crystal & case & method & remark & result \\
\hline
hydroxylated hexagonal La2O3(0001), with 10.0 OH per nm² & reaction [C4H9S]* + Ru(EtCp)2 → EtCp* + [C4H9S]Ru(EtCp) (Ru(EtCp)2 = bis(ethylcyclopentadienyl)ruthenium) at a full inhibitor layer of butanethiol (bound by BuSH + OH* → C4H9S* + H2O; 5.8 per nm²), 1.20 nm² cell & optB88-vdW//r²SCAN+rVV10 & not checked against measurements; crowded by its periodic images; from a constrained structure, not a true saddle; the slab has a lower form; the surface has many forms, and lower ones may exist & barrier height measured from the adsorbed state 10.73 eV \\
amorphous HfO$_2$ with 6.7×10¹⁴ OH/cm² & reaction O-H* + Hf(NO3)4 → O-Hf(NO3)3* + HNO3 at a full inhibitor layer of acetylacetone (enol) (bound by Hacac + OH* → C5H7O2* + H2O; 3.3 per nm²), surface cell area 1.19 nm² & optB88-vdW//r²SCAN+rVV10 & not checked against measurements; one patch of a glass that a learned potential made; the inhibitors move aside, over an unknown barrier & reaction energy from the separated reactants to the adsorbed products -0.39 eV; E(separated products) − E(separated reactants) 0.48 eV \\
clean ruthenium (0001) surface & dicarbonyl(cyclopentadienyl)cobalt adsorbed on a full inhibitor layer of acetic acid (bound by AcOH → C2H3O2* + ½ H2; 7.6 per nm²), surface cell area 1.57 nm² & r²SCAN+rVV10 & - & minimum molecule–inhibitor H–H distance 2.42 Å; z-position of the precursor Co relative to the top heavy atom of the undisturbed layer 3.5 Å; Q$_{Bader}$(adsorbate) 0.00 e \\
amorphous WO3 with 4.1 OH per nm² (a model of tungsten's native oxide) & reaction MoCl5 → MoCl4* + Cl* at a full inhibitor layer of trimethoxy(propyl)silane (bound by Si(nPr)(OMe)3 + H* → SiC5H13O2* + CH4O; 2.0 per nm²), less one molecule per cell,, 1.46 nm² cell, gas at 10 Pa & transition-state theory on optB88-vdW//r²SCAN+rVV10 & not checked against measurements; a higher saddle may lie on the way; in the adsorbed product the ligand only bridges to the surface; no saddle was found; one patch of a glass that a learned potential made; the product can fall back, so it assumes a further step that takes 1 s; the products lie above the transition state; with estimated vibrations & log10 of the site-normalized net reaction rate in s⁻¹ at 250 °C, with competing channels neglected -5.6; log10 of the site-normalized net reaction rate in s⁻¹ at 400 °C, with competing channels neglected -7.4; log10 of the site-normalized net reaction rate in s⁻¹ at 550 °C, with competing channels neglected -8.5 \\
bare TiN(100) surface & GaCl3 adsorbed on a full inhibitor layer of butanethiol (bound by BuSH → C4H9S* + ½ H2; 5.6 per nm²), surface cell area 1.78 nm² & r²SCAN+rVV10 & not checked against measurements; the reference layer relaxed to a lower form & molecular adsorption energy (negative if bound) -0.42 eV \\
amorphous MoO$_3$ with an OH density of 4.1 nm⁻², as a model of native Mo oxide & reaction [C5H5N]* + Ru(tmm)(CO)3 → [C5H5N]Ru(tmm)(CO)2* + CO (Ru(tmm)(CO)3 = tricarbonyl(trimethylenemethane)ruthenium) at a full inhibitor layer of pyridine (bound by pyridine → C5H4N* + H*; 2.0 per nm²), A = 1.46 nm², P = 10 Pa & transition-state theory on HSE06-D3(BJ)//r²SCAN+rVV10 & not checked against measurements; a structure isn't fully relaxed; from a constrained structure, not a true saddle; one patch of a glass that a learned potential made; with estimated vibrations & log10 of the site-normalized net reaction rate in s⁻¹ at 150 °C, with competing channels neglected -18.7; log10 of the site-normalized net reaction rate in s⁻¹ at 250 °C, with competing channels neglected -15.2; log10 of the site-normalized net reaction rate in s⁻¹ at 350 °C, with competing channels neglected -12.9 \\
Cu(100) + ½ ML Cl (4-fold hollow, c(2×2)) & reaction Ru(tmm)(CO)3 → Ru(tmm)(CO)2* + CO* (and then CO leaves to the gas; Ru(tmm)(CO)3 = tricarbonyl(trimethylenemethane)ruthenium), surface cell area 1.01 nm² & RPBE//r²SCAN+rVV10 & not checked against measurements & ΔE, separated reactants → adsorbed products, annealed surface 1.76 eV; overall reaction energy, separated reactants to separated products (annealed surface) 2.13 eV; desorption energy E$_{des}$ of the gas-phase product 0.37 eV \\
amorphous RuO$_2$ film on Ru(0001) bearing 3.8 OH/nm² (model of the native oxide on Ru) & reaction Ta(NMe2)5 → C10H29N5Ta* + H* (by C-H scission; Ta(NMe2)5 = pentakis(dimethylamido)tantalum), surface cell area 1.57 nm² & optB88-vdW//r²SCAN+rVV10 & not checked against measurements; its electronic state is in doubt; one patch of a glass that a learned potential made; other bonds change too & reaction energy from the separated reactants to the adsorbed products -1.57 eV \\
clean tungsten (110) surface & reaction Al(iBu)3 → C12H26Al* + H* (by C-H scission; Al(iBu)3 = triisobutylaluminium) at a full inhibitor layer of butanethiol (bound by BuSH → C4H9S* + ½ H2; 6.1 per nm²), A = 1.48 nm², P = 10 Pa & transition-state theory on rev-vdW-DF2//r²SCAN+rVV10 & not checked against measurements; from a constrained structure, not a true saddle; with estimated vibrations & activation energy for reaction out of the adsorbed state from the Arrhenius equation at 250 °C 5.05 eV; log10 of the rate constant from the adsorbed state in s⁻¹ at 250 °C -36.9; lg of the reactive collision probability at the surface at 250 °C -52.7 \\
wurtzite ZnO(0001) surface hydroxylated with 5.6 OH/nm² at bridging sites & reaction RuCp2 → Ru(C5H5)* + C5H5* (RuCp2 = bis(cyclopentadienyl)ruthenium), A = 1.08 nm², P = 10 Pa & transition-state theory on optB88-vdW//r²SCAN+rVV10 & r2SCAN+rVV10 missed its lab check on sticking probabilities; crowded by its periodic images; from a constrained structure, not a true saddle; the polar slab has an unscreened field; the product can fall back, so it assumes a further step that takes 1 s; with estimated vibrations & log10 of the site-normalized net reaction rate in s⁻¹ at 150 °C, with competing channels neglected -19.2; log10 of the site-normalized net reaction rate in s⁻¹ at 250 °C, with competing channels neglected -18.2; log10 of the site-normalized net reaction rate in s⁻¹ at 350 °C, with competing channels neglected -17.5; log10 of the site-normalized net reaction rate in s⁻¹ at 450 °C, with competing channels neglected -16.9 \\
amorphous Al$_2$O$_3$ with 7.2×10¹⁴ OH/cm² & reaction [C4H9O3P]H* + Ru(EtCp)2 → [C4H9O3P]Ru(EtCp)* + EtCpH (Ru(EtCp)2 = bis(ethylcyclopentadienyl)ruthenium) at a full inhibitor layer of butylphosphonic acid (bound by BuPO3H2 + OH* → PC4H10O3* + H2O; 5.4 per nm²), less one molecule per cell,, A = 1.11 nm², P = 10 Pa & transition-state theory on optB88-vdW//r²SCAN+rVV10 & not checked against measurements; one patch of a glass that a learned potential made; the reference layer relaxed to a lower form; the slab has a lower form; with estimated vibrations & log10 of the desorption rate constant of the gaseous product in s⁻¹ at 250 °C 12.3 \\
(2×1)-O/Mo(110) with 1/2 ML of O at 3-fold sites & HfCl4 adsorbed on a full inhibitor layer of aniline (bound by aniline → C6H6N* + ½ H2; 3.9 per nm²), less one molecule per cell,, surface cell area 1.82 nm² & rev-vdW-DF2//r²SCAN+rVV10 & not checked against measurements; it binds more strongly between the inhibitors & molecular adsorption energy (negative if bound) -0.53 eV \\
β-Si3N4(0001) with 6.0 Cl and 6.0 NH per nm² & reaction MoF6 → MoF5(Cl)* + F* (in which the surface's Si-Cl bond parts, with what it took from the surface in brackets), 1.50 nm² cell & r²SCAN+rVV10 & a product has no bond to the surface, and might desorb & F–Si bond length of the newly formed bond in the product 1.59 Å \\
amorphous SiO$_2$ with 4.1×10¹⁴ OH/cm² & reaction O-H* + Cu(hfac)2 → O-Cu(hfac)* + Hhfac (Cu(hfac)2 = bis(hexafluoroacetylacetonato)copper) at a full inhibitor layer of (dimethylamino)trimethylsilane (bound by SiMe3(NMe2) + H* → SiC3H9* + C2H7N; 2.8 per nm²), less one molecule per cell,, A = 1.45 nm², P = 10 Pa & transition-state theory on optB88-vdW//r²SCAN+rVV10 & not checked against measurements; an unconfirmed saddle; one patch of a glass that a learned potential made; the slab has a lower form; with estimated vibrations & log10 of the site-normalized net reaction rate in s⁻¹ at 150 °C, with competing channels neglected -3.6; log10 of the site-normalized net reaction rate in s⁻¹ at 250 °C, with competing channels neglected -2.6; log10 of the site-normalized net reaction rate in s⁻¹ at 350 °C, with competing channels neglected -2.4 \\
H/4H-SiC(0001) (one H on every first-layer Si) & methoxo(methyl)bis(methylcyclopentadienyl)hafnium adsorbed, surface cell area 0.98 nm² & r²SCAN+rVV10 & on the hexagonally stacked one of this polytype's two terraces & supercell dipole moment change due to adsorption, positive when the positive end points to the vacuum -0.22 e Å; zero-point energy correction to the adsorption energy 0.00 eV; entropy change on adsorption (harmonic approximation, 250 °C, 1 bar) -194 J/(mol K) \\
amorphous InGaZnO4 with 6.9 OH per nm² & tetrakis(tert-butoxo)hafnium adsorbed, 2.33 nm² cell & transition-state theory on ωB97M-V//r²SCAN+rVV10 & not checked against measurements; includes a rearrangement of the surface; one patch of a glass that a learned potential made; the adsorbed molecule has a nearly broken bond; the slab has a lower form & activation energy for molecular desorption from the Arrhenius equation at 250 °C 2.77 eV; log10 of the first-order rate constant for molecular desorption in s⁻¹ at 150 °C -10.4; log10 of the first-order rate constant for molecular desorption in s⁻¹ at 250 °C -4.1; log10 of the first-order rate constant for molecular desorption in s⁻¹ at 350 °C 0.2; log10 of the first-order rate constant for molecular desorption in s⁻¹ at 450 °C 3.3 \\
θ-TaN(0001) terminated by a full layer of NH at the next N sites & reaction N-H* + MoF6 → N-MoF5* + HF, A = 0.89 nm², P = 10 Pa & transition-state theory on rev-vdW-DF2//r²SCAN+rVV10 & this method missed its lab check on sticking probabilities; includes a rearrangement of the surface; its electronic state is in doubt & activation energy for reaction out of the adsorbed state from the Arrhenius equation at 250 °C 1.06 eV; log10 of the rate constant from the adsorbed state in s⁻¹ at 250 °C 1.3 \\
silicon (100) surface, 2×1 dimer reconstruction, with one chlorine atom on each dimer atom & methoxo(methyl)bis(methylcyclopentadienyl)hafnium adsorbed, surface cell area 1.18 nm² & r²SCAN+rVV10 & - & d(H_ads–Cl_surf), shortest 2.78 Å \\
bare NiAl(110) & reaction [C4H9S]* + MoO2Cl2 → Cl* + [C4H9S]MoO2Cl at a full inhibitor layer of butanethiol (bound by BuSH → C4H9S* + ½ H2; 6.5 per nm²), less one molecule per cell,, 0.92 nm² cell, gas at 10 Pa & transition-state theory on optB88-vdW//r²SCAN+rVV10 & not checked against measurements; from a constrained structure, not a true saddle; the adsorbed precursor is ionized, so this holds only at about one per cell; the products lie above the transition state; the reference layer relaxed to a lower form; the top may be a constrained point on the way into the layer; with estimated vibrations & activation energy for reaction out of the adsorbed state from the Arrhenius equation at 400 °C 0.06 eV; log10 of the rate constant from the adsorbed state in s⁻¹ at 400 °C 11.1 \\
amorphous Si$_2$N$_2$O surface terminated with 1.7 NH$_2$, 3.4 OH and 3.4 NH groups per nm² & reaction N-H* + Mo(PhEt)2 → N-Mo(PhEt)(PhEt·H)* (Mo(PhEt)2 = bis(ethylbenzene)molybdenum), surface cell area 1.18 nm² & HSE06-D3(BJ)//r²SCAN+rVV10 & not checked against measurements; its edge-sharing tetrahedra may be unusually reactive; one patch of a glass that a learned potential made; the slab has a lower form & reaction energy from the separated reactants to the adsorbed products 0.87 eV \\
bare Co(0001) & reaction HfCl4 → HfCl3* + Cl* at a full inhibitor layer of ethanol (bound by EtOH → C2H5O* + ½ H2; 5.4 per nm²), less one molecule per cell,, 1.47 nm² cell, gas at 10 Pa & transition-state theory on rev-vdW-DF2//r²SCAN+rVV10 & not checked against measurements; from a constrained structure, not a true saddle; the inhibitors move aside, over an unknown barrier; the reference layer relaxed to a lower form; the top may be a constrained point on the way into the layer; with estimated vibrations & log10 of the site-normalized net reaction rate in s⁻¹ at 150 °C, with competing channels neglected -3.4; log10 of the site-normalized net reaction rate in s⁻¹ at 250 °C, with competing channels neglected -2.8 \\
bare Ge(100), with buckled dimers (p(2×2)) & Si3H8 adsorbed, 1.28 nm² cell & optB88-vdW//r²SCAN+rVV10 & not checked against measurements & molecular adsorption energy (negative if bound) -0.68 eV \\
clean rhodium (111) surface & reaction C5H14NSi* → CH2* + C4H12NSi* at a full inhibitor layer of (dimethylamino)trimethylsilane (bound by SiMe3(NMe2) → SiC5H14N* + ½ H2; 2.0 per nm²), surface cell area 0.99 nm² & rev-vdW-DF2//r²SCAN+rVV10 & r2SCAN+rVV10 missed its lab check on layers' densities and losses; its electronic state is in doubt; r2SCAN+rVV10's magnetism here may be an artefact & ΔE‡ 0.22 eV \\
bare Si-Co-Si-terminated CoSi$_2$(111) surface & reaction MoO2Cl2 → MoO2Cl* + Cl* at a full inhibitor layer of (dimethylamino)trimethylsilane (bound by SiMe3(NMe2) → SiC5H14N* + H*; 2.7 per nm²), A = 1.10 nm², P = 10 Pa & transition-state theory on optB88-vdW//r²SCAN+rVV10 & not checked against measurements; from a constrained structure, not a true saddle; the inhibitors move aside, over an unknown barrier; the top may be a constrained point on the way into the layer; with estimated vibrations & activation energy for reaction out of the adsorbed state from the Arrhenius equation at 400 °C 0.68 eV; log10 of the rate constant from the adsorbed state in s⁻¹ at 400 °C 5.7; base-10 logarithm of the reverse rate coefficient in s⁻¹ at 400 °C 2.3; log10(r$_{fwd}$ / s⁻¹) per site at 400 °C, reverse reaction neglected -2.7 \\
clean platinum (111) surface & reaction [C5H4N]* + Ru(tmm)(CO)3 → [C5H4N]Ru(tmm)(CO)2* + CO (Ru(tmm)(CO)3 = tricarbonyl(trimethylenemethane)ruthenium) at a full inhibitor layer of pyridine (bound by pyridine → C5H4N* + ½ H2; 4.2 per nm²), less one molecule per cell,, A = 1.67 nm², P = 10 Pa & transition-state theory on optB88-vdW//r²SCAN+rVV10 & not checked against measurements; from a constrained structure, not a true saddle; the final products' energy is unknown; with estimated vibrations & log10 of the site-normalized net reaction rate in s⁻¹ at 150 °C, with competing channels neglected -41.2; log10 of the site-normalized net reaction rate in s⁻¹ at 250 °C, with competing channels neglected -33.7; log10 of the site-normalized net reaction rate in s⁻¹ at 350 °C, with competing channels neglected -28.6 \\
model of the native oxide film on cobalt, wurtzite CoO(0001) with bridging OH at a surface density of 5.7 nm⁻² & H2O adsorbed on a full inhibitor layer of ethanol (bound by EtOH + OH* → C2H5O* + H2O; 5.7 per nm²), surface cell area 1.40 nm² & transition-state theory on optB88-vdW//r²SCAN+rVV10 & r2SCAN+rVV10 missed its lab check on layers' densities and losses; includes a rearrangement of the surface; the reference surface relaxed to a lower form; this method nearly closes the oxide's gap & activation energy for molecular desorption from the Arrhenius equation at 250 °C 0.72 eV; log10 of the first-order rate constant for molecular desorption in s⁻¹ at 150 °C 8.9; log10 of the first-order rate constant for molecular desorption in s⁻¹ at 250 °C 10.6; log10 of the first-order rate constant for molecular desorption in s⁻¹ at 350 °C 11.7; log10 of the first-order rate constant for molecular desorption in s⁻¹ at 450 °C 12.4 \\
hydroxylated monoclinic ZrO2(-111), with 4.5 bridging OH per nm², carrying the product of Mo(PhEt)2 → Mo(PhEt)* + PhEt & reaction Mo(PhEt)* + H2 → Mo(H2)* + PhEt (with the co-reactant's H-H bond parted), surface cell area 1.33 nm² & HSE06-D3(BJ)//r²SCAN+rVV10 & not checked against measurements; the precursor's own reaction is doubtful & E(separated products) − E(separated reactants) 1.65 eV; overall reaction energy, separated reactants to separated products (annealed surface) 1.62 eV \\
Cu2O(100) with 5.6 bridging OH per nm² (a model of copper's native oxide) & reaction O-H* + MoO2(acac)2 → O-MoO(OH)(acac)2* (MoO2(acac)2 = bis(acetylacetonato)dioxomolybdenum), 1.43 nm² cell, gas at 10 Pa & transition-state theory on HSE06-D3(BJ)//r²SCAN+rVV10 & r2SCAN+rVV10 missed its lab check on sticking probabilities; a higher saddle may lie on the way; an unconfirmed saddle; crowded by its periodic images; from a constrained structure, not a true saddle; its electronic state is in doubt; the product can fall back, so it assumes a further step that takes 1 s; with estimated vibrations & log10 of the site-normalized net reaction rate in s⁻¹ at 150 °C, with competing channels neglected -2.6; log10 of the site-normalized net reaction rate in s⁻¹ at 250 °C, with competing channels neglected -3.9; log10 of the site-normalized net reaction rate in s⁻¹ at 350 °C, with competing channels neglected -6.0; log10 of the site-normalized net reaction rate in s⁻¹ at 450 °C, with competing channels neglected -7.5 \\